First-principles data

Compound & System & Theory & Remark & EB(Ru 3d5/2) − EB(substrate Ru 3d5/2) [eV] \\
\hline
bare RuAl(110) & surface Ru atom (bonded to 6 Al and 4 Ru, and to Ti of the adsorbate; 0.1 Å below the adsorbate-free surface's top heavy atom) beside intact adsorbed TiBr4, coverage 1.00 per nm² & PBEsol ΔSCF on r²SCAN+rVV10 geometries & its lab check passed, but had no case like this; partly dissociated, with a bond stretched by over 18%; at best metastable, as a reacted form is lower & 0.46 \\